crystal  space group  theory  E − E(I-4 ordering) [meV/atom]
Ga2ZnSe4  Fmm2  PET-OMat-S (machine-learned potential)  6.414